With r²SCAN, we obtain for tetragonal ordered Hf<sub>2</sub>Ge<sub>0.5</sub>Si<sub>0.5</sub> in I422 a lattice parameter a of 6.576 Å, a c-axis lattice parameter of 5.234 Å, a ρ of 11.95 g/cm3 and a mean distance to the closest neighbouring atom of 2.744 Å.

With vdW-DF-cx, we obtain for Ba2CaSb2 in P-3m1 a m<sub>e</sub>* of 0.18 mₑ.

With GGA-PBEsol, we obtain for tetragonal KAcSnPbSe<sub>4</sub> in I-4m2 an E<sub>form</sub> of -1.10 eV atom⁻¹.

Calculations on orthorhombic HRhS<sub>2</sub> in Pmn2<sub>1</sub> (-2% equibiaxial strain in (010)) with rVV10 yield a cell volume per atom of 16.0 Å³/atom.